First-principles data

AuNiPd4Sn2 in Amm2; GGA-PBEsol; energy of formation: -0.37 eV/atom
ordered Cs0.5K0.5NbO3 in Amm2; MS0; energy of formation: -2.62 eV/atom
Al4Mn3Ni in Fmmm; GGA-PBEsol; energy of formation: -0.33 eV/atom
O9Sr3Ta2Zr in P-3m1; rev-vdW-DF2; energy of formation: -3.24 eV/atom
Sn5S2Se2Te in R3m; WC (remark: doubtful: it includes the strain energy of another functional's geometry); energy of formation: -0.49 eV/atom
FeRe5 in Cmmm; r2SCAN meta-GGA; energy of formation: 0.11 eV/atom
Cs2TaBr6 in Fm-3m; HSE06 hybrid DFT; energy of formation: -1.49 eV/atom
Ag3Cu4Hf4Pd in Cmmm; HSE06 hybrid DFT (remark: doubtful: it includes the strain energy of another functional's geometry); energy of formation: -0.16 eV/atom
Ta4Ti3W in P4/mmm; GGA-PBEsol; energy of formation: 0.06 eV/atom
Sc2In2GaN5 in R3m; PET-OMAD-S (machine-learned potential); energy of formation: -0.78 eV/atom
C12H12Br2Cl2CuN2 in P-1; HSE06+D3(BJ); energy of formation: -0.14 eV/atom
V4C3 in R-3m; vdW-DF-cx; energy of formation: -0.57 eV/atom
AlMo4Ti5 in P4/mmm; r2SCAN meta-GGA; energy of formation: -0.15 eV/atom
Sc2TaCo2 in Cmmm; r2SCAN meta-GGA; energy of formation: -0.08 eV/atom
FeS2Sc4Se in P2/m; HSE06 hybrid DFT; energy of formation: -1.29 eV/atom
CuAsSe4 in C2/c; HSE06 hybrid DFT (remark: doubtful: it includes the strain energy of another functional's geometry); energy of formation: 0.07 eV/atom
BaFeN3 in Pmc21; PET-OMat-S (machine-learned potential); energy of formation: -0.45 eV/atom
Ba3CaSn2O9 in P-3m1; vdW-DF2; energy of formation: -2.47 eV/atom
Co3NiPt2 in C2/m; HSE06 hybrid DFT; energy of formation: -0.36 eV/atom
CGe3Sn2 in Cm; GGA-PBEsol; energy of formation: 0.34 eV/atom
AgPd2Sb in P4/mmm; RPA@r²SCAN; energy of formation: -0.29 eV/atom
CsRbSrH4 in Cmcm; AM05; energy of formation: -0.42 eV/atom
BaRh2Sn in R-3m; r²SCAN+D3(BJ)+SOC; energy of formation: -0.47 eV/atom
Al2As2Ca in R-3m; HSE06 hybrid DFT; energy of formation: -0.81 eV/atom
BiInSe3 in R3m; r²SCAN+D3(BJ); energy of formation: -0.56 eV/atom
C4MnNTe5 in C2/c; r²SCAN+D3(BJ) (remark: doubtful); energy of formation: 0.85 eV/atom
PtSnTe4 in Imma; SCAN; energy of formation: -0.28 eV/atom
AuC2HgTa4 in P-6m2; LAK; energy of formation: -0.34 eV/atom
V2NbGa2 in P4/mbm; r2SCAN meta-GGA; energy of formation: -0.24 eV/atom
Ba4N4ClF in C2; GGA-PBEsol; energy of formation: -1.50 eV/atom
ordered SnS0.6Te0.4 in Immm; GGA-PBEsol; energy of formation: -0.36 eV/atom
Co3PdNi4 in C2/m; SevenNet-0 (machine-learned potential); energy of formation: 0.07 eV/atom